Computed values

V$_8$Cr(100) surface (I4/mmm), 8.8-Å-thick slab by HSE03 -> vacuum work function 3.72 eV
CaYPt$_4$Sn$_2$(11$\bar{2}$0) surface (P$\bar{6}$m2), 4.5-Å-thick slab by rev-vdW-DF2 -> vacuum work function 3.90 eV
Ga$_2$AlAsSe$_3$ (Cm) by PET-OMAD-S (machine-learned potential) -> mean atomic volume 24.1 Å³/atom
Ti$_2$Pt (I4/mmm) by PET-MAD-S 1.6 (machine-learned potential) -> mean atomic volume 15.9 Å³/atom